DFT results

We ran r2SCAN+rVV10 on C12H10Cl2N2S2 [P21/c] and found that its formation energy is 0.04 eV per atom. When Rh5Cr3 [Amm2, orthorhombic] is calculated with r²SCAN, the formation energy is -0.15 eV per atom. We ran r2SCAN+rVV10 on Cu(C2SO4F3)2·4H2O [P-1] and found that its formation energy is -1.22 eV per atom. When ZrScSe3 [P-6c2, hexagonal] is calculated with r²SCAN, the formation energy is -1.73 eV per atom. We ran r²SCAN on Ru5VTi4 [P4/mmm, tetragonal] and found that its formation energy is -0.72 eV per atom. When Tl4TeIF [P21/m, monoclinic] is calculated with r2SCAN+rVV10, the formation energy is -0.87 eV per atom. When ordered Mg0.4Zn0.6 [Cmce, orthorhombic] is calculated with r²SCAN, the formation energy is -0.10 eV per atom. When AuBaGe [P-6m2, hexagonal] is calculated with r²SCAN, the formation energy is -0.72 eV per atom. We ran r²SCAN on VRhGe [P4/nmm] and found that its formation energy is -0.49 eV per atom. When WK2Cl4F2 [C2/m, monoclinic] is calculated with r2SCAN+U+rVV10, the formation energy is -2.09 eV per atom. We ran r²SCAN on IrEuRbH6 [F-43m, cubic] and found that its formation energy is -0.57 eV per atom. When Ga2Au2ZrLa [P-6m2, hexagonal] is calculated with r²SCAN, the formation energy is -0.79 eV per atom. When La2Pd9Ga [Cmmm] is calculated with r²SCAN, the formation energy is -0.72 eV per atom. We ran r²SCAN on In3Nb2Hf4C3 [C2/c, monoclinic] and found that its formation energy is -0.73 eV per atom. We ran r2SCAN+rVV10 on Ba2PdSe [Cmcm] and found that its formation energy is -1.43 eV per atom. We ran r²SCAN on MgSc4Y [P4/mmm, tetragonal] and found that its formation energy is 0.04 eV per atom. When Sr2Au7Zn [P-4m2] is calculated with r²SCAN, the formation energy is -0.50 eV per atom. We ran r²SCAN on Ga2Ir2YLa [P-3m1, trigonal] and found that its formation energy is -0.86 eV per atom. We ran r2SCAN+rVV10 on NaCl-type terbium bismuthide and found that its formation energy is -1.15 eV per atom. We ran r²SCAN on BaPdO2 [P4/mmm] and found that its formation energy is -1.76 eV per atom. When MoNi2Pd5 [Pbam] is calculated with r²SCAN, the formation energy is 0.00 eV per atom. When Ba3Zn8In3 [Immm] is calculated with r²SCAN, the formation energy is -0.25 eV per atom. When La2PdCu3Sn4 [P-4m2] is calculated with r²SCAN, the formation energy is -0.58 eV per atom. We ran r2SCAN+rVV10 on C12H20N12Na2NiO18 [P-1, triclinic] and found that its formation energy is -0.87 eV per atom.